Calculated properties

* ScSnSe3 (R-3, no. 148): r²SCAN+rVV10 net magnetic moment 0.0 μB per atom